Calculated properties

r2SCAN+rVV10 predicts that the reaction O-H* + Zr(NMe2)4 → O-Zr(NMe2)3* + HNMe2 (first ligand exchange) on a-SiO2 (4.1 OH/nm²) (cell area 1.45 nm²) (remark: one patch of a glass that a learned potential made; other bonds change too) has a highest occupied level of the slab (after the step, with any gaseous product gone, relative to vacuum) of -4.91 eV, a lowest unoccupied level of the slab (after the step, with any gaseous product gone, relative to vacuum) of -1.80 eV and a change in the cell's outward dipole (after the step, with any gaseous product gone, from the surface before the step) of 0.12 e Å. optB86b-vdW on r2SCAN geometries predicts that the Pt interstitial in AlTi2C (space group No. 194) (remark: not checked against measurements) has a solution energy (against bulk Pt) of -0.72 eV. HSE06 hybrid DFT gives a B substitutional on S in 1T-hafnium(IV) sulfide (space group No. 164) (μ_i = μ_i(pure element) for every species) (remark: not checked against measurements) a formation energy with Fermi level in mid gap of 4.71 eV, a most stable charge with Fermi level in mid gap of 3 e, a formation energy with Fermi level at valence band top (charge +3) of 1.91 eV, a formation energy with Fermi level at valence band top (charge +1) of 4.14 eV and a formation energy with Fermi level at valence band top (charge -2) of 9.26 eV. r2SCAN+rVV10//rev-vdW-DF2 gives atomic O adsorbed on Ru(10-15) precovered with 8.9 O per nm² (1.69 nm² cell) (remark: the same calculation in rev-vdW-DF2 missed its lab check on clean surfaces; the layer rearranges into a lower form than its reference; the search may have missed a lower arrangement of the layer; the clean surface's cell may differ in width) a change in adsorption energy from the clean surface (positive if weaker) of 1.10 eV.